Cu1 Ru1 Zr4 in No. 65 / HISS / calculated VBM–CBM gap 0.00 eV